First-principles data

PBE+U gives F7 Fe3 Li3 O1 in Cc an energy of formation of -2.7 eV/atom.
DFT (PBE) gives B1 O1 W4 in I-4m2 an energy of formation of -0.1 eV/atom.
MACE-MPA-0 (machine-learned potential) predicts that SrCaTa2O6 in I-42m has an energy of formation of -3.0 eV/atom.
DFT (PBEsol) gives Mg4 S5 Se3 Zn4 in R3m an energy of formation of -1.0 eV/atom.